Computed values

1. rhombohedral BiO6ScSr2 in R-3: PBEsol lowest optical phonon at the zone centre (negative if imaginary) -41.36 cm⁻¹
2. tetragonal AlAuTi in I4mm: PET-MAD-S 1.6 (machine-learned potential) lowest optical phonon at the zone centre (negative if imaginary) 117.6 cm⁻¹
3. rhombohedral AlRu4Ta3 in R-3m: PBEsol lowest optical phonon at the zone centre (negative if imaginary) 86.75 cm⁻¹
4. tetragonal AlRu4Ti5 in P4/mmm: PET-MAD-S 1.6 (machine-learned potential) lowest optical phonon at the zone centre (negative if imaginary) 64.40 cm⁻¹
5. Sc4ZrCu5 in P4/mmm: MACE-MPA-0 (machine-learned potential) lowest optical phonon at the zone centre (negative if imaginary) 54.28 cm⁻¹
6. monoclinic Ba2CaSr6 in C2/m: MACE-MPA-0 (machine-learned potential) lowest optical phonon at the zone centre (negative if imaginary) 34.80 cm⁻¹
7. tetragonal SiTaV in P4/nmm: PBEsol lowest optical phonon at the zone centre (negative if imaginary) 106.7 cm⁻¹
8. monoclinic Cu7Rh3 in C2/m: PBEsol lowest optical phonon at the zone centre (negative if imaginary) 81.64 cm⁻¹
9. rhombohedral AuBa2Si in R3m: PBEsol lowest optical phonon at the zone centre (negative if imaginary) 57.49 cm⁻¹
10. monoclinic In2N4ScY in P21/m: SevenNet-l3i5 (machine-learned potential) lowest optical phonon at the zone centre (negative if imaginary) 82.87 cm⁻¹
11. trigonal AlCu6Y2 in P-3m1: PBEsol lowest optical phonon at the zone centre (negative if imaginary) 100.7 cm⁻¹
12. monoclinic AlInPSb in P21/m: PET-OMAD-S (machine-learned potential) lowest optical phonon at the zone centre (negative if imaginary) 22.23 cm⁻¹
13. rhombohedral Au6GeSr in R-3m: PET-OMat-S (machine-learned potential) lowest optical phonon at the zone centre (negative if imaginary) 32.60 cm⁻¹
14. trigonal F6Ni2Sr in P-31m: SevenNet-0 (machine-learned potential) lowest optical phonon at the zone centre (negative if imaginary) 103.9 cm⁻¹
15. hexagonal AuCuGa2O4 in P-6m2: MACE-MPA-0+D3(BJ) (machine-learned potential) lowest optical phonon at the zone centre (negative if imaginary) 46.42 cm⁻¹
16. tetragonal CaLa2Mg in P4mm: MACE-MPA-0 (machine-learned potential) lowest optical phonon at the zone centre (negative if imaginary) 64.51 cm⁻¹
17. In2PSb in Cm: PET-OMat-S (machine-learned potential) lowest optical phonon at the zone centre (negative if imaginary) 35.50 cm⁻¹
18. tetragonal BaCuPS4 in I-4: PBEsol lowest optical phonon at the zone centre (negative if imaginary) 42.45 cm⁻¹
19. orthorhombic Ag2AlAu5 in Pbam: PBEsol lowest optical phonon at the zone centre (negative if imaginary) 24.80 cm⁻¹
20. hexagonal AgAl3Ta2 in P63/mmc: SevenNet-0 (machine-learned potential) lowest optical phonon at the zone centre (negative if imaginary) 49.35 cm⁻¹
21. tetragonal AlNaSe2 in I-42d: PBEsol lowest optical phonon at the zone centre (negative if imaginary) 55.58 cm⁻¹
22. YPd7Si2 in I4/mmm: SevenNet-l3i5 (machine-learned potential) lowest optical phonon at the zone centre (negative if imaginary) 64.53 cm⁻¹
23. tetragonal CoFe2MnNi2 in P4/mmm: MACE-MPA-0 (machine-learned potential) lowest optical phonon at the zone centre (negative if imaginary) 99.18 cm⁻¹
24. monoclinic Ba2Bi2Ge in C2/m: PET-OMAD-S+D3(BJ) (machine-learned potential) lowest optical phonon at the zone centre (negative if imaginary) 26.19 cm⁻¹